r2SCAN+rVV10 predicts that C13Bi24 in P-3, trigonal has a volume per atom of 27.3 Å^3/atom.